Relaxed structures from a DFT study of F2 adsorbed on a free monolayer of WS2

They can include metastable forms and reference structures, such as a clean host or a free molecule. Learned potentials proposed many of the starting structures, and made any amorphous part.

A slab (F2S32W16), relaxed in r2SCAN+rVV10 with the first atom held:
50
Lattice="12.6823 0 0 -6.3411 10.9832 0 0 0 20" pbc="T T F"
S 1.585 0.915 5
S 4.729 0.925 4.923
S 7.912 0.913 4.88
S 11.089 0.911 4.897
S -0.001 3.669 4.898
S 3.154 3.656 4.934
S 6.313 3.676 4.894
S 9.494 3.672 4.876
S -1.591 6.42 4.882
S 1.58 6.408 4.908
S 4.742 6.415 4.915
S 7.901 6.425 4.895
S -3.193 9.171 4.925
S -0.016 9.161 4.9
S 3.167 9.156 4.907
S 6.338 9.169 4.934
W 6.342 1.839 6.449
W 9.492 1.837 6.437
W -1.6 4.589 6.439
W 7.91 4.586 6.447
W 3.186 1.842 6.535
W -0.043 1.854 6.479
W 1.568 4.585 6.479
W 4.74 4.586 6.478
W -3.178 7.318 6.452
W -0.011 7.328 6.458
W 3.158 7.329 6.474
W 6.324 7.331 6.479
W -4.76 10.05 6.537
W -1.59 10.071 6.479
W 1.574 10.074 6.457
W 4.739 10.078 6.479
S 4.814 0.923 8.033
S 7.923 0.927 8.01
S 11.044 0.935 8.02
S -0.041 3.694 8.022
S 6.342 3.668 8.02
S 9.496 3.67 7.999
S -1.596 6.405 8.012
S 1.566 6.42 8.034
S 4.741 6.415 8.041
S 7.92 6.403 8.022
S -3.148 9.101 8.036
S 0 9.153 8.028
S 3.149 9.163 8.033
S 1.589 0.912 8.076
S 3.161 3.695 8.064
S 6.305 9.144 8.065
F 2.6 0.347 9.375
F 0.736 1.384 9.437

A slab (F2S32W16), relaxed in r2SCAN+rVV10 with the first atom held:
50
Lattice="12.6823 0 0 -6.3411 10.9832 0 0 0 20" pbc="T T F"
S 1.585 0.915 5
S 4.746 0.915 5
S 7.92 0.912 4.971
S 11.094 0.913 4.971
S 0.003 3.678 4.958
S 3.165 3.671 4.977
S 6.327 3.678 4.957
S 9.507 3.669 4.953
S -1.583 6.431 4.975
S 1.579 6.431 4.985
S 4.751 6.431 4.984
S 7.914 6.431 4.974
S -0.017 9.169 5.011
S 3.165 9.166 4.992
S 6.348 9.17 5.011
S -3.176 9.181 5.077
W 9.507 1.841 6.523
W -0.012 1.855 6.527
W 6.344 1.855 6.526
W -1.586 4.586 6.516
W 1.58 4.593 6.535
W 4.751 4.592 6.534
W 7.917 4.585 6.514
W 3.166 1.853 6.556
W -3.176 7.302 6.556
W -0.006 7.331 6.557
W 3.165 7.336 6.551
W 6.336 7.331 6.555
W -4.779 10.103 6.612
W -1.572 10.103 6.613
W 1.581 10.078 6.556
W 4.75 10.078 6.556
S 7.927 0.941 8.098
S 11.086 0.941 8.098
S 1.546 0.989 8.112
S 4.787 0.99 8.111
S -0.013 3.681 8.089
S 3.166 3.689 8.105
S 6.344 3.681 8.088
S 9.506 3.672 8.076
S -1.582 6.383 8.1
S 1.582 6.412 8.111
S 4.749 6.412 8.11
S 7.912 6.381 8.097
S 0.02 9.156 8.141
S 3.166 9.165 8.117
S 6.311 9.155 8.141
S -3.177 9.186 8.152
F -3.195 8.213 9.513
F -3.167 10.345 9.452

A slab (F2S32W16), relaxed in r2SCAN+rVV10 with the first atom held:
50
Lattice="12.6823 0 0 -6.3411 10.9832 0 0 0 20" pbc="T T F"
S 1.585 0.915 5
S 4.766 0.919 5.018
S 11.079 0.914 5.02
S -0.013 3.665 5.003
S 3.178 3.668 5.017
S 6.336 3.659 5.038
S 9.498 3.653 5.03
S -1.588 6.407 5.023
S 1.589 6.416 5.046
S 7.911 6.401 5.03
S -3.175 9.142 5.005
S 6.33 9.139 5.021
S 0.008 9.154 5.047
S 7.924 0.901 5.057
S 4.741 6.414 5.057
S 3.152 9.143 5.123
W -0.004 1.834 6.561
W 3.168 1.83 6.57
W 6.338 1.831 6.602
W 9.51 1.83 6.601
W -1.593 4.573 6.58
W 1.574 4.562 6.572
W 4.754 4.575 6.601
W 7.921 4.574 6.597
W -3.179 7.319 6.581
W -0.013 7.316 6.602
W 6.339 7.323 6.602
W -4.756 10.064 6.562
W -1.604 10.067 6.574
W 4.779 10.083 6.602
W 3.155 7.293 6.658
W 1.552 10.071 6.659
S 1.582 0.915 8.123
S 4.737 0.912 8.144
S 11.121 0.941 8.144
S -0.007 3.649 8.134
S 3.158 3.648 8.144
S -3.185 9.154 8.135
S 6.372 9.162 8.145
S 7.918 0.941 8.187
S 6.337 3.66 8.163
S 9.512 3.665 8.156
S 1.545 6.343 8.156
S -1.603 6.397 8.151
S 4.772 6.388 8.187
S 7.929 6.407 8.157
S 3.147 9.142 8.198
S -0.075 9.15 8.158
F 2.149 8.555 9.497
F 3.984 9.641 9.559

A slab (F2S32W16), relaxed in r2SCAN+rVV10 with the first atom held:
50
Lattice="12.6823 0 0 -6.3411 10.9832 0 0 0 20" pbc="T T F"
S 1.585 0.915 5
S 4.755 0.915 5.003
S 7.925 0.915 5.003
S 11.095 0.914 5.002
S 0 3.662 5.001
S 3.17 3.661 5.002
S 6.34 3.661 5.003
S 9.511 3.661 5.002
S -1.585 6.407 5.001
S 1.585 6.407 5.002
S 4.755 6.407 5.003
S 7.925 6.407 5.002
S -3.171 9.153 5.001
S 0 9.153 5.002
S 3.17 9.153 5.003
S 6.341 9.153 5.003
W -0.001 1.831 6.562
W 3.17 1.831 6.564
W 6.341 1.831 6.565
W 9.511 1.83 6.564
W -1.586 4.576 6.563
W 1.585 4.576 6.564
W 4.755 4.576 6.565
W 7.926 4.576 6.564
W -3.171 7.321 6.562
W 0 7.322 6.564
W 3.17 7.322 6.565
W 6.341 7.322 6.565
W -4.756 10.068 6.564
W -1.586 10.068 6.564
W 1.585 10.068 6.565
W 4.756 10.068 6.565
S 1.582 0.917 8.123
S 4.755 0.915 8.127
S 7.926 0.915 8.127
S 11.097 0.916 8.126
S -0.001 3.661 8.125
S 3.169 3.66 8.127
S 6.341 3.661 8.127
S 9.511 3.661 8.126
S -1.586 6.407 8.126
S 1.584 6.407 8.127
S 4.756 6.407 8.128
S 7.927 6.407 8.127
S -3.171 9.15 8.124
S -0.001 9.152 8.127
S 3.17 9.153 8.128
S 6.342 9.154 8.128
F -3.196 10.969 10.932
F -4.406 10.284 11.103
